First-principles data

* Ir5Rh4 (I4/mmm): r2SCAN volume 14.0 Å³/atom
* Bi2MnS4 (C2/m), neutral vacant bismuth site (Va(Bi)) (6-fold site), 28-atom cell: LDA (remark: not the ground state) net spin moment of the cell 17 μB, largest spin moment on one atom 4.366 μB
* (100) Pb7Se6Te surface (C2/m), 13.6 Å film: HISS ionization energy 4.91 eV
* hexagonal YGaO3 (P63cm), Hf substituting for Ga, 1 in 6: HSE06 calculated gap between filled and empty levels 0.000 eV
* In2CuMnS4 (I-42m), Tl substituting for In, 1 in 8: vdW-DF2 largest spin moment on one atom 4.340 μB
* LiNaH6Si4O12 (Cc): MACE-MPA-0 (machine-learned potential) shear modulus (Hill average) 28.03 GPa, Young's modulus (Hill average) 67.90 GPa, highest zone-centre vibration of the computed cell 3555 cm⁻¹, energy of mixing from NaH3Si2O6 and LiH3Si2O6 in the Fdd2 structure -0.081 meV/atom, Poisson's ratio (Hill average) 0.211, longitudinal speed of sound in a polycrystal 5.968 km/s
* (10-10) Ga2ZnAg4Ca surface (R-3m), 6.4 Å film: r2SCAN calculated band gap 0.00 eV
* Ru3PtGeSi3 (P4mm), (110) surface, 10.6 Å film: HSE06 (remark: doubtful) density of states within about 0.2 eV of the Fermi level 0.219 states/eV per atom
* BiHgBaRb (F-43m): r2SCAN calculated widest gap near the Fermi level 0.936 eV, calculated gap between filled and empty levels 0.936 eV
* La2ZnGa2 (C2/m): PBEsol density of states within about 0.4 eV of the Fermi level 0.710 states/eV per atom
* (001) PtV2 surface (Fmmm), 11.7 Å film: PBEsol density of states within about 0.2 eV of the Fermi level 1.435 states/eV per atom
* (010) Pb6S5Te surface (C2/m), 12.8 Å film: HSE06 calculated band gap 1.75 eV
* (10-10) Pt2ScLaGe2 surface (P-3m1), 3.8 Å film: PET-OMat-S (machine-learned potential) surface energy 1.47 J/m2
* Cr3B2 (P4/mbm): r2SCAN+rVV10 density of states within about 0.4 eV of the Fermi level 0.738 states/eV per atom
* Si4C (Imm2), arsenic incorporated on the silicon sublattice (As(Si)) (site 2 of 5), 1 in 40: r2SCAN+SOC density of states within about 0.4 eV of the Fermi level 0.087 states/eV per atom
* ZrGe (Pnma), (110) surface, 6.8 Å film: r2SCAN+D3(BJ) calculated band gap 0.00 eV; vs observed: bulk ZrGe (Pnma): band gap 0 eV (metallic, no gap)